## ordered Sn0.25Si0.75 (P-4m2), bismuth replacing tin, 1 in 8
TPSS results
remark: doubtful: it includes the strain energy of another functional's geometry
energy of substitution: 1.17 eV